Calculated properties

When a marcasite-type osmium diphosphide(010) slab [Pnnm] (film thickness 14.7 Å) is calculated with PET-OMAD-S (machine-learned potential), the surface energy is 2.0 J/m².
We ran optB88-vdW on a FeNiS₄(110) slab [P2/m] (film thickness 8.1 Å) (remark: doubtful: it includes the strain energy of another functional's geometry) and found that its surface energy is 0.6 J/m².
We ran GGA-PBE on a BInP₂(11-20) slab [R3m] (film thickness 3.7 Å) and found that its surface energy is 0.1 J/m².
When a hcp ruthenium(0001) slab [P6₃/mmc] (film thickness 8.6 Å) is calculated with WC (remark: doubtful: it includes the strain energy of another functional's geometry), the surface energy is 3.0 J/m².
When a scandium aluminate(11-20) slab [R3c] (film thickness 7.7 Å) is calculated with GGA-PBE, the surface energy is 1.4 J/m².
When a B20 nickel monosilicide(001) slab [P2₁3] (film thickness 8.9 Å) is calculated with GGA-PBEsol, the surface energy is 1.1 J/m².
We ran SevenNet-0 (machine-learned potential) on the (100) surface of MgZnF4 [P-421m] (9.5 Å film) and found that its surface energy is 0.6 J/m².
When a C₂TiZr(010) slab [Pmmn] (film thickness 9.0 Å) is calculated with r²SCAN (remark: doubtful: it includes the strain energy of another functional's geometry), the surface energy is 1.6 J/m².
We ran PET-MAD-S 1.6 (machine-learned potential) on a niobium phosphide(110) slab [I4₁md] (film thickness 7.1 Å) and found that its surface energy is 2.2 J/m².
We ran GGA-PBE on an alpha-lithium aluminate(11-20) slab (film thickness 4.2 Å) and found that its surface energy is 2.1 J/m².
When the (100) surface of R-Nb2O5 [C2/m] (13.0 Å film) is calculated with MACE-MPA-0+D3(BJ) (machine-learned potential), the surface energy is 0.9 J/m².
When an Al₃As₂Sb(100) slab [Imm2] (film thickness 8.3 Å) is calculated with PBEsol+D3(BJ) (remark: doubtful: it includes the strain energy of another functional's geometry), the surface energy is 1.0 J/m².
We ran GGA-PBE on the (10-10) surface of HfTi2N3 [P-3m1] (8.0 Å film) and found that its surface energy is 2.5 J/m².
We ran LDA on the (010) surface of LaCu2InO4 [C2/m] (7.3 Å film) (remark: doubtful: it includes the strain energy of another functional's geometry) and found that its surface energy is 0.7 J/m².
We ran GGA-PBEsol on a titanium dioxide-II(001) slab (film thickness 4.9 Å) and found that its surface energy is 1.0 J/m². When TiO2 (rutile, P42/mnm) is measured, the mean surface energy is 2.2 J/m² (surface enthalpy).
When a C₄Si₃Sn(11-20) slab [P3m1] (film thickness 8.0 Å) is calculated with PET-OMat-S (machine-learned potential), the surface energy is 1.9 J/m².
We ran MACE-MPA-0 (machine-learned potential) on a CoFePt₂(110) slab [Pmmm] (film thickness 6.5 Å) and found that its surface energy is 1.7 J/m².
We ran PET-OMAD-S (machine-learned potential) on the (100) surface of Ga3AsSb2 [I-4m2] (4.2 Å film) and found that its surface energy is 0.5 J/m².
We ran GGA-PBEsol on an iron diarsenide(010) slab [Pnnm] (film thickness 9.0 Å) (remark: doubtful: it includes the strain energy of another functional's geometry) and found that its surface energy is 1.6 J/m².
When a LiNbO3-type lithium tantalate(11-20) slab (film thickness 10.3 Å) is calculated with SevenNet-0+D3(BJ) (machine-learned potential), the surface energy is 1.5 J/m².
We ran GGA-PBE on a L10 iron platinum(101) slab (film thickness 8.7 Å) (remark: doubtful: it includes the strain energy of another functional's geometry) and found that its surface energy is 1.9 J/m².
We ran GGA-PBE on a CsCl-type CoSi(110) slab (film thickness 9.8 Å) and found that its surface energy is 0.9 J/m².
When a C₂NbSc(10-10) slab [R-3m] (film thickness 3.7 Å) is calculated with SevenNet-l3i5 (machine-learned potential), the surface energy is 2.4 J/m².
We ran LDA on an AlB2-type niobium diboride(11-20) slab [P6/mmm] (film thickness 6.2 Å) (remark: doubtful: it includes the strain energy of another functional's geometry) and found that its surface energy is 3.2 J/m².
When a copper(110) slab [Fm-3m] (film thickness 8.9 Å) is calculated with r²SCAN (remark: doubtful: it includes the strain energy of another functional's geometry), the surface energy is 1.8 J/m². Experiment gives Cu (Fm-3m) a mean surface energy of 1.75 J/m² (in ultra high vacuum or helium).
We ran PET-OMat-S (machine-learned potential) on the (110) surface of MgO [Fm-3m] (11.9 Å film) and found that its surface energy is 2.2 J/m². As measured, MgO (Fm-3m) has a mean surface energy of 1 J/m² (298 K, in vacuum).
When a BiKMg(100) slab [P4/nmm] (film thickness 4.9 Å) is calculated with GGA-PBEsol, the surface energy is 0.4 J/m².
We ran GGA-PBEsol on a NbO₄Ti(100) slab [I-4m2] (film thickness 7.8 Å) (remark: doubtful: it includes the strain energy of another functional's geometry) and found that its surface energy is 0.7 J/m².
We ran GGA-PBEsol on the (100) surface of Y2AlSi2 [Immm] (4.1 Å film) and found that its surface energy is 1.5 J/m².
When the (11-20) surface of MnBi [P63/mmc] (8.4 Å film) is calculated with GGA-PBEsol, the surface energy is 0.9 J/m².
When a MgS₂Sn(110) slab [P4/mmm] (film thickness 11.2 Å) is calculated with GGA-PBEsol (remark: doubtful: it includes the strain energy of another functional's geometry), the surface energy is 0.2 J/m².
We ran r²SCAN+rVV10 on an orthorhombic ruthenium diboride(100) slab (film thickness 5.7 Å) (remark: doubtful: it includes the strain energy of another functional's geometry) and found that its surface energy is 3.0 J/m².